At the PBE+rVV10L level, Sc$_3$AlO$_6$ [R3, No. 146] (remark: doubtful: it includes the strain energy of another functional's geometry) shows a formation energy of -3.43 eV/atom.